Mg4RuRh6P6 (Im-3m); GGA-PBEsol; shear modulus 94 GPa; Young's modulus 240 GPa
W2GaGeSi2 (Aem2), (001) surface; r²SCAN; surface energy 1.97 J/m²
InO (indium monoxide) (No. 139); r²SCAN; electronic permittivity by r2SCAN 5.33
CdKNaTe2 (No. 156); HSE; computed band gap 1.44 eV
CaSb2O4 (P21/m); r²SCAN; formation energy -2.02 eV per atom
Al3O6V (No. 2), (1 -1 0) surface plane; r²SCAN+U; surface energy 1.70 J/m²
Co5IrTa2 (No. 123); r²SCAN; volume 12.5 Å³ per atom
BiNaO8V2 (No. 12); r²SCAN+U; net magnetic moment 0.00 μB per atom